Simulation summary

Crystal & Space group & Case & Functional & Remark & Result \\
\hline
Li3SmSb2 & P-3m1 & Li vacancy, site 1a at 0 0 0 & r²SCAN with HSE06 band edges & 4f levels left out & (0/1−) defect level above the top of the valence band 0.00 eV; (0/1−) defect level below the bottom of the conduction band 0.07 eV \\
4H-silicon carbide & - & barium at the carbon position, site 2b at 1/3 2/3 0.44 & DD-RSH-CAM & further charges may be stable & (4+/3+) defect level above the top of the valence band 0.74 eV; (4+/3+) defect level below the bottom of the conduction band 2.62 eV; (3+/2+) defect level above the top of the valence band 1.18 eV; (3+/2+) defect level below the bottom of the conduction band 2.18 eV; (2+/1+) defect level above the top of the valence band 2.00 eV; (2+/1+) defect level below the bottom of the conduction band 1.36 eV \\
Ba3Sr3Sb2N2 & P6_3/mmc, no. 194 & antimony vacancy, site 2a at 0 0 0 & hybrid DFT (HSE06) & further charges may be stable & (2+/1+) defect level above the top of the valence band 0.61 eV; (2+/1+) defect level below the bottom of the conduction band 0.73 eV; (1+/0) defect level above the top of the valence band 1.34 eV; (1+/0) defect level below the bottom of the conduction band 0.00 eV \\
InSiSe3 & P-31m, no. 162 & chlorine at the selenium position & hybrid DFT (HSE06) & further charges may be stable & (1+/0) defect level above the top of the valence band 1.62 eV; (1+/0) defect level below the bottom of the conduction band 0.01 eV \\